Task: estimate the HSE06 result for SnGeO2F4 [P-1].
Answer: calculated minimum vertical gap between the valence and conduction bands 4.21 eV and bandgap calculated with spin–orbit coupling (SOC) 4.04 eV

Task: estimate the HSE06 result for Zn2PtO4 [Imma].
Answer: calculated minimum vertical gap between the valence and conduction bands 2.75 eV and bandgap calculated with spin–orbit coupling (SOC) 2.44 eV

Task: estimate the HSE06 result for Cd<sub>2</sub>Al<sub>2</sub>O<sub>5</sub> [Cc, No. 9].
Answer: calculated minimum vertical gap between the valence and conduction bands 2.87 eV and bandgap calculated with spin–orbit coupling (SOC) 2.84 eV

Task: estimate the r²SCAN result for Be2GaGeSiN5 [C2].
Answer: calculated minimum vertical gap between the valence and conduction bands 4.01 eV